Within r2SCAN+rVV10, cubic intermetallic Au2CuGa [No. 225] (in the Au2CuSn lattice) is found to have a mean density of states in a window of roughly ±0.2 eV centred on EF of 0.326 states/eV per atom and an average vF of 10.80 10⁵ m/s.

rhombohedral La3Au3Sb2AsH3 [No. 146] was studied in DFT-r2SCAN, where its c13 equals 46.88 GPa, its c33 equals 103.5 GPa, its c44 equals 47.36 GPa, its νH equals 0.274, its longitudinal wave velocity of the polycrystalline aggregate equals 3.869 km s⁻¹ and its isotropic aggregate VS equals 2.160 km s⁻¹.

Within DFT-r2SCAN, Ga3Al2N3P2 [Cm] is found to have a volume per atom of 14 Å³/atom.

tetragonal intermetallic NbCu2Co [No. 123] was studied in DFT (LDA), where its volume per atom equals 12 Å³/atom.

Y3CoAg2 [P4/mmm] was studied in MACE-MPA-0 (machine-learned potential), where its c44 equals 30.13 GPa, its νH equals 0.305, its longitudinal wave velocity of the polycrystalline aggregate equals 4.072 km s⁻¹, its isotropic aggregate VS equals 2.157 km s⁻¹ and its elastic Debye temperature θD equals 253.9 K.

Within optPBE-vdW, orthorhombic nickel germanide (Ni5Ge) [No. 67] (magnetic ordering: ferromagnetic) is found to have a mean density of states in a window of roughly ±0.4 eV centred on EF of 1.376 states/eV per atom, a degree of spin polarisation around EF of -11.55 % and a highest spin moment of any atom of 0.174 μ_B.

Within SevenNet-l3i5+D3(BJ) (machine-learned potential), orthorhombic magnesium mercury zinc selenide (MgHg4Zn2Se7) [No. 44] is found to have an arithmetic mean of the Voigt and Reuss shear moduli of 13.36 GPa, an E_Hill of 36.87 GPa, a νH of 0.379, a longitudinal wave velocity of the polycrystalline aggregate of 3.221 km s⁻¹, an isotropic aggregate VS of 1.420 km s⁻¹ and an elastic Debye temperature θD of 159.0 K.

Experimentally, BaF2 (fluorite, Fm-3m) has a bulk modulus of 58.38 GPa (single crystal, 298 K, adiabatic, from single-crystal constants, ultrasonic pulse). tetragonal barium difluoride [No. 129] was studied in DFT-PBEsol, where its bulk modulus equals 57 GPa.

orthorhombic molybdenum titanium nickel silicide (MoTi3NiSi7) [No. 25] (in the MoCo3NiSi7 lattice) was studied in DFT-r2SCAN, where its mean density of states in a window of roughly ±0.4 eV centred on EF equals 0.436 states/eV per atom.

Within DFT-PBEsol, Heusler MnPd2In ((001) biaxial strain, ε = +3%) is found to have a magnetic moment of 1.1 μB per atom.

SrP2 [P21/m] was studied in DFT-r2SCAN, where its mean density of states in a window of roughly ±0.4 eV centred on EF equals 0.199 states/eV per atom.

cubic intermetallic NiAl2 [No. 225] (in the NiSi2 lattice) was studied in DFT-PBEsol, where its magnetic moment equals 0.0 μB per atom.

tetragonal Pb4SbAsBr2 [No. 119] ((001) biaxial strain, ε = +3%) was studied in WC, where its volume per atom equals 33 Å³/atom.

tetragonal tantalum nickel silicide (TaNi6Si) [No. 123] was studied in DFT-r2SCAN, where its calculated band gap Eg equals 0.0 eV.

Within DFT-PBEsol, monoclinic Sc2P2Se3Te3 [No. 6] (4 GPa) is found to have a volume per atom of 22 Å³/atom.

Within DFT-r2SCAN, orthorhombic cadmium orthogermanate [No. 55] is found to have a bulk modulus of 174 GPa.